DFT results

AsIn, B incorporated on the As sublattice, net charge -2 e by PBEsol → nearest-neighbor B–In distance (4 In atoms) 2.28 Å